DFT results

RbCu4Se3 [P4/mmm], r2SCAN structure | r²SCAN+SOC + Boltzmann transport with a constant mean free path (remark: the same calculation in r2SCAN missed its lab check; so anisotropic that a polycrystal's value can lie far from the mean) | apparent carrier density from the size of the mean Hall coefficient at 295 K: 0.514 ×10²² cm⁻³ | Hall mobility at 295 K per nm of mean free path: 3.61 cm²/(V s)
hexagonal Li1 Pd1 [#187], relaxed using the r2SCAN functional | PBEsol + Boltzmann transport with a constant mean free path (remark: the same calculation in r2SCAN missed its lab check; so anisotropic that a polycrystal's value can lie far from the mean) | apparent carrier density from the size of the mean Hall coefficient at 295 K: 5.39 ×10²² cm⁻³ | Hall mobility at 295 K per nm of mean free path: 1.05 cm²/(V s)
tetragonal Hf2 Ni1 [#140], relaxed using the r2SCAN functional | HSE06 + Boltzmann transport with a constant mean free path (remark: the same calculation in r2SCAN missed its lab check) | apparent carrier density from the size of the mean Hall coefficient at 295 K: 1.02 ×10²² cm⁻³ | Hall mobility at 295 K per nm of mean free path: 1.87 cm²/(V s)
orthorhombic Al4 Ba3 Pt4 [#63], crystal structure from r2SCAN, cell edges b, a, c in order of increasing length | HSE06 + Boltzmann transport with a constant mean free path (remark: the same calculation in r2SCAN missed its lab check) | apparent carrier density from the size of the mean Hall coefficient at 295 K: 1.70 ×10²² cm⁻³ | Hall mobility at 295 K per nm of mean free path: 1.27 cm²/(V s)
hexagonal B1 Li1 Pt3 [#189], relaxed using the r2SCAN functional | LAK + Boltzmann transport with a constant mean free path (remark: the same calculation in r2SCAN missed its lab check; so anisotropic that a polycrystal's value can lie far from the mean) | apparent carrier density from the size of the mean Hall coefficient at 295 K: 8.17 ×10²² cm⁻³ | Hall mobility at 295 K per nm of mean free path: 0.587 cm²/(V s)
Ni2B [I4/mcm], r2SCAN structure | r²SCAN + Boltzmann transport with a constant mean free path (remark: this method missed its lab check) | apparent carrier density from the size of the mean Hall coefficient at 295 K: 14.2 ×10²² cm⁻³ | Hall mobility at 295 K per nm of mean free path: 0.570 cm²/(V s)
orthorhombic B3 Ni1 W3 [#63], r2SCAN-relaxed structure, a < b < c | PBEsol + Boltzmann transport with a constant mean free path (remark: the same calculation in r2SCAN missed its lab check) | apparent carrier density from the size of the mean Hall coefficient at 295 K: 3.06 ×10²² cm⁻³ | Hall mobility at 295 K per nm of mean free path: 1.40 cm²/(V s)
Laves phase CsBi2 [Fd-3m], r2SCAN structure | r²SCAN + Boltzmann transport with a constant mean free path (remark: this method missed its lab check; without dispersion, so weakly bound layers or chains may lie too far apart; the bands' parts of the mean Hall coefficient nearly cancel, so unequal scattering could change even its sign) | apparent carrier density from the size of the mean Hall coefficient at 295 K: 14.7 ×10²² cm⁻³ | Hall mobility at 295 K per nm of mean free path: 0.275 cm²/(V s)